hafnon (HfSiO4), nearest-neighbor Si(Hf)–Ti(Hf) pair, charge +1, spin 1/2, about C1 symmetry, nucleus: O with 2 Si at 1.65 to 1.72 Å, 2.68 Å from the atom with the most spin | r²SCAN on HSE06 geometries (remark: in a test radical the isotropic part was over 25% off the all-electron value) | ¹⁷O isotropic hyperfine coupling constant -6.63 MHz | ¹⁷O dipolar hyperfine coupling T (A∥ = a_iso + 2T) -8.09 MHz
[Pt(C3H4N2)2(H2O)2]2+ (solvent: water), square planar, singlet, ligand bound by 2 ring N, protonated at ring N ×2; ligand, in any protonation state: imidazole | ωB97M-V/SMD//B3LYP-D4 with 12 explicit outer waters | combined IAO charge of all outer-sphere H2O molecules 0.48 e
Pca2₁ ZrO2 with Zn on 6.25% and W on 6.25% of the cation sites, stress-free, one quasi-random Zr28Zn2W2O64 cell, single domain, axis 1 the long one and 3 along the polarization as counted from fluorite | DFT (r2SCAN) (remark: not checked against measurements) | elastic stiffness constant C44 77 GPa | elastic stiffness constant C55 66 GPa | elastic stiffness constant C66 97 GPa
amorphous 1:2:1 indium-gallium-zinc oxide, O atom (bonded to 1 In and 3 Ga; to 2 Ga without the defect; 2.67 Å from the defect) at interstitial H (charge -1; as H on metal; nearest metals Ga at 1.6 Å, Ga at 2.7 Å, Ga at 2.9 Å, Zn at 3.2 Å and Zn at 3.4 Å) | LAK on r²SCAN geometries (remark: such values missed their lab check; a learned potential made the glass; usually not the lowest form at this charge) | ¹⁷O quadrupole coupling C_Q (eQV_zz/h) 3.99 MHz
gas-phase dissociative electron attachment e⁻ + SbH(tBu)2 → SbH(tBu)⁻ + tBu | r²SCAN-D4//ωB97X-D3(BJ) (remark: not checked against measurements) | thermochemical threshold at 0 K 0.55 eV
bare monoclinic WO3(001), reaction HfCl4 → HfCl3* + Cl* (dissociative adsorption), 1.08 nm² cell | r²SCAN+rVV10 | Hf-O internuclear distance across the new bond in the optimized product structure 2.04 Å | Cl-W internuclear distance across the new bond in the optimized product structure 2.39 Å
interstitial C defect in the near-interface region of an Al2O3/4H-SiC(0001) stack, 0.6 Å into the amorphous Al2O3 from interface 2, the C face, (000-1), of 4H-SiC against Al2O3, bonded to 1 C + 1 O at charge +2, bonded to 1 Al + 1 C + 1 O at charge -4 | HISS (remark: one site in one model; includes a wider rearrangement of the stack; not converged with the cell's size; the same calculation in HSE06 missed its lab check) | E_t − E_v (0/-4), 4H-SiC 2.29 eV
bare Ru(0001), one impact of a neutral 25 eV F atom, incident along the normal, on a line that passes 0.77 Å from Ru at the top and 1.30 Å from Ru 2.0 Å below the top, slab at 0 K | r²SCAN molecular dynamics (remark: one trajectory, not a mean) | final kinetic energy E_k of the atoms left behind after a 129 fs simulation 4.70 eV | net potential energy gained by the end of the 129 fs simulation 5.14 eV | energy transferred to the surrounding solid, modelled by damping, over the full 129 fs trajectory 0.36 eV
Sc2O3 (amorphous), one Kr atom | r²SCAN on r²SCAN+rVV10 geometries (remark: not checked against measurements; a learned potential made the glass) | solution energy at the most stable site (relative to the free gas, negative if bound, median of 5 cells) 3.06 eV
elementary step MoO2I2* → MoO2I* + I* on I-covered Mo(110) with 5.3 preadsorbed I atoms per nm², 1.12 nm² cell | harmonic transition-state theory on optB88-vdW//rev-vdW-DF2 (remark: the same calculation in rev-vdW-DF2 missed its lab check on clean surfaces' barriers; the layer rearranges into a higher form than its reference, and a lower one may exist; no saddle, and the path may rise further; may be too fast, as any rise to the separated fragments isn't counted) | log10 k_fwd (s⁻¹) at 200 °C 6.0 | log10 k_fwd (s⁻¹) at 300 °C 7.1 | log10 k_fwd (s⁻¹) at 400 °C 7.9 | log₁₀ of the reaction probability per gas-surface collision at 300 °C, without blocking by the layer 0.0
SiO2(101) (α-cristobalite, 4.9 single silanols/nm²), reaction O-H* + Al(NMe2)3 → O-Al(NMe2)2* + HNMe2 (first ligand exchange), 1.63 nm² cell | r²SCAN+rVV10 | post-reaction bond distance R(Al-O) of the newly formed bond 1.70 Å
manganese on Al sites in the NiAl(110) / Si-terminated 3C-SiC(111) coincidence interface, most stable site, one solute atom per 1.16 nm², matched at 10:14 surface cells, rotated by 10.9°, SiC strained by 1.4% and -0.6% | DFT (r2SCAN) (remark: an idealized interface, with no sites tried inside the SiC) | smallest Mn-Ni spacing around the Mn solute 2.51 Å | smallest Mn-Si spacing around the Mn solute 2.65 Å | smallest Mn-Al spacing around the Mn solute 2.75 Å | smallest Mn-C spacing around the Mn solute 3.01 Å | Bader charge of the manganese solute 0.62 e | local magnetic moment of the Mn solute from Hirshfeld analysis 3.80 μB
HfZrO4 [Pc], Si on Hf's site next to Sr on Hf's site, polar orthorhombic phase, Hf and Zr in alternate (001) planes, charge -1, spin 1/2, about C1 symmetry, nucleus: Si with 4 O at 1.66 to 1.68 Å, part of the defect, 3.02 Å from the atom with the most spin | hybrid DFT (HSE06) (remark: this charge is never the stable one) | Voronoi atomic spin population ρ -0.002 electrons | site-projected net spin of s character (PAW sphere) -0.002 electrons | integrated p spin density inside the atomic PAW sphere -0.003 electrons | atomic d spin population ρ_d (PAW sphere) 0.002 electrons
amorphous In-Ga-Zn oxide (In:Ga:Zn = 1:1:2), Zn atom (bonded to 4 O; 2.44 Å from the defect) at interstitial H (charge +1; as a hydroxyl; nearest metals Zn at 2.4 Å, Zn at 2.6 Å, Ga at 2.6 Å, In at 2.8 Å and Ga at 2.8 Å) | LAK on r²SCAN geometries (remark: such values missed their lab check; a learned potential made the glass) | ⁶⁷Zn NQCC (C_Q) 18.4 MHz
amorphous In-Ga oxide (In:Ga = 1:2), O atom (bonded to 2 In and 2 Ga; 3.45 Å from the defect) at an O vacancy holding two H (charge 0; as two H on metals; the missing O was bonded to 3 Ga; nearest metals Ga at 1.9 Å, Ga at 2.3 Å, Ga at 2.7 Å, Ga at 3.0 Å and Ga at 3.3 Å) | LAK on r²SCAN geometries (remark: such values missed their lab check; a learned potential made the glass; includes a lasting rearrangement of the glass) | ¹⁷O quadrupole coupling C_Q (eQV_zz/h) 2.48 MHz
cubic diamond (C), Pd(C), net spin 1 μB at charge +1 and 2 μB at charge 0 | hybrid DFT (HSE06) (remark: the spin is unsure; such values missed their lab check) | emission FWHM at 0 K for electron capture in charge state +1 0.18 eV | PL FWHM (0 K, hole capture, initial charge 0) 0.22 eV
CH3CH(CH3)NCHCHNC(CH3)CH3 adsorbed on Ni(111) | RPBE//rev-vdW-DF2 (remark: the same calculation in rev-vdW-DF2 missed its lab check) | formation energy referenced to gas-phase CH4, NH3 and H2 9.70 eV
the aqueous cleavage of the Zn-O bond of Zn(OH)(H2O)2-OGa(OH)2(H2O) (a cluster model of an oxide of In, Ga, Zn or Sn, such as IGZO or ITO) by HF with H3O⁺, 3 further explicit waters, etchant at 1 mol/L, its parts already together, a path on which the metal first binds the new group | ωB97M-V/SMD//B3LYP-D4 (remark: this method missed its lab check; the metal has fewer neighbors than in many solids, so may react far more easily than its film; the metal may hold too few waters; ωB97M-V's barriers on metals are below measured ones; forms with a further bridge, which can be much lower, were left out) | gas-phase electronic energy term in the Gibbs free energy barrier ΔG‡ at 25 °C -0.2 kJ mol⁻¹ | ΔΔG‡_solv (continuum model, 25 °C) 22.6 kJ mol⁻¹ | ΔZPE term of the free-energy barrier ΔG‡ at 25 °C 3.8 kJ mol⁻¹
HBr* → Br* + H* on tetragonal WSi2(112), Si termination, Br precoverage 6.4 nm⁻², 1.24 nm² cell | RPBE//rev-vdW-DF2 (remark: the layer has a lower arrangement that the search missed; the surface itself rearranges) | TS energy vs. gas-phase reactant 1.07 eV | ΔE_TS relative to the clean surface (gas-phase reference for both) 1.01 eV
amorphous 2:1:1 indium-gallium-zinc oxide, O atom (bonded to 3 In and 1 Ga; 2.89 Å from the defect) at interstitial H (charge -1; as a hydroxyl; nearest metals Ga at 2.2 Å, Zn at 2.3 Å, In at 2.4 Å, In at 3.0 Å and In at 3.0 Å) | DFT (r2SCAN) (remark: not checked against measurements; a learned potential made the glass; it may ionize in a larger cell; metals trap two of the electrons, and in HSE06 such forms are almost never as stable as charge +1; without the cell's charged background, about 0.2 eV higher per unit of positive charge; with the core hole its sign may differ) | O 1s binding energy shift without final-state effects, relative to the O average in the defect-free film -0.15 eV | initial-state ΔBE(O 1s) vs. the same atom without the defect -0.05 eV
β-Ga2O3 [No. 12], nearest-neighbor Be(Ga)–Li(i) pair, charge 0, at a 4-fold site of Ga, Cs symmetry, local vibrational mode: the 2nd highest of 2, shared by the defect's Li and Be | RPBE at r²SCAN's lattice (remark: its lab check passed, but had no case like this) | harmonic vibrational frequency 916 cm⁻¹
monoclinic ZrO2 [P21/c], Pt on Zr's site, charge -3, spin 1/2, about C1 symmetry, nucleus: O with 2 Zr at 1.97 to 2.06 Å and 1 Pt at 2.21 Å, 2.21 Å from the atom with the most spin | PBEsol on HSE06 geometries (remark: this charge is never the stable one) | ¹⁷O isotropic hyperfine coupling constant -80.6 MHz | ¹⁷O dipolar hyperfine coupling T (A∥ = a_iso + 2T) -11.1 MHz | ¹⁷O NQCC -2.58 MHz | Voronoi atomic spin population ρ 0.089 electrons
zircon-type ZrSiO4, F(O), charge 0, spin 1/2, about Cs symmetry, nucleus: Zr with 7 O at 2.12 to 2.34 Å, with the most spin | DD-PBE0 on HSE06 geometries (remark: this charge is never the stable one) | Voronoi atomic spin population ρ 0.694 electrons
HfSSe (S-Hf-Se from the bottom) on ZrS2 bilayer midway between AbC AbC and AbC BcA stacking, sites lettered from the bottom, anions in capitals, strained to a common lattice | rev-vdW-DF2 (remark: not checked against measurements; sensitive to the choice of valence shells) | stacking energy relative to AbC AbC 26.77 meV per unit cell | interlayer distance between facing atomic planes 3.084 Å
transfer of one hydrogen atom from SiHCl3* to the surface, leaving SiCl3*, on CoSi(100) (Co/Si-terminated, 3.4 preadsorbed CH2CHCH2/nm²), 1.17 nm² cell | RPBE//rev-vdW-DF2 (remark: the layer rearranges into a higher form than its reference, and a lower one may exist; the clean surface's value is doubtful) | ΔE_TS relative to the clean surface (gas-phase reference for both) 1.17 eV
H_i in a-InGaZnO4, mean over samples | HSE06 + transition-state theory with r²SCAN prefactors (remark: a learned potential made the glass; the activation energy is too high, to judge by measurements) | lg(D / cm² s⁻¹) at 100 °C, Fermi level at E_C, with trapping at charge -1 -18.3 | lg(D / cm² s⁻¹) at 200 °C, Fermi level at E_C, with trapping at charge -1 -14.8
the gas-phase oxidative addition Rh(CH2CHCH2)(CO)2 + H2S → RhH(CH2CHCH2)(SH)(CO)2 | PW6B95-D3(BJ)//ωB97X-D3(BJ) (remark: the same calculation in ωB97M-V missed its lab check on activation energies) | enthalpy barrier at 298 K with respect to the free reactants on the singlet potential energy surface 68.0 kJ mol⁻¹
gas-phase ligand exchange Cu(dmap)2 + AlCl3 → Cu(dmap)Cl + Al(dmap)Cl2, dmap: 1-dimethylamino-2-propoxide | ωB97X-D3(BJ) | Cu-Cl bond length in the first product (bond formed by the reaction) 2.14 Å | Mayer bond index for the Cu-Cl bond formed in the first product 0.95 | partial atomic charge (Hirshfeld) on Cu in product 1 0.57 e | Al-O bond length in the second product (bond formed by the reaction) 1.73 Å | Mayer bond order of the new Al-O bond in the second product 1.65 | Hirshfeld atomic charge of Al in the second reaction product 0.44 e
MoP [No. 187], Pd hopping between interstitial positions | DFT (r2SCAN) | net Bader charge of the Pd atom in the transition state -0.31 e | Pd magnetic moment at the saddle point 0 μB | saddle-point relaxation volume 22.8 Å³ | shortest Pd-Mo interatomic distance at the saddle point 2.31 Å | shortest Pd-P interatomic distance at the saddle point 2.49 Å
GaP [No. 216], interstitial Cu at the core of the 30° Shockley partial dislocation with P core atoms, Burgers vector 1/6⟨112⟩, line along ⟨110⟩, glide plane (111), core structure: glide set, with its core atoms paired along the line, one defect per 15.4 Å of line | DFT (r2SCAN) (remark: not checked against measurements) | charge transition level ε(+1/0) in the bulk, relative to the VBM 1.69 eV | charge transition level ε(0/-1) in the bulk, relative to the VBM 1.70 eV
N atom adsorbed on the Ir(100) surface | RPBE//rev-vdW-DF2 (remark: the same calculation in rev-vdW-DF2 missed its lab check) | formation energy referenced to gas-phase NH3 and H2 1.03 eV
SiGe oxide etching by acid hydrolysis with H3O⁺(aq) (cluster Ge(OH)F2-OSiH3, Ge-O bond broken), 3 further explicit waters, etchant at 1 mol/L, associative path | r²SCAN-D4/SMD//B3LYP-D4 (remark: this method missed its lab check; probably too high, as the hydronium must stay beside the bond) | ΔG(separated reactants → reactant complex) at 25 °C 28.5 kJ mol⁻¹ | G(TS1) − G(separated reactants) for Ge–O formation at 25 °C 45.7 kJ mol⁻¹ | Gibbs free energy at 25 °C of adduct intermediate Int1 referenced to the infinitely separated reactants 12.5 kJ mol⁻¹ | Gibbs energy ΔG at 25 °C of transition state 2 (2 hydrogen transfers) referenced to infinitely separated reactants 24.8 kJ mol⁻¹ | ΔG(separated reactants → adduct Int2) at 25 °C 16.6 kJ mol⁻¹ | free energy of the third activated complex (H transfer) relative to the sum of the individual reactant free energies at 25 °C 21.3 kJ mol⁻¹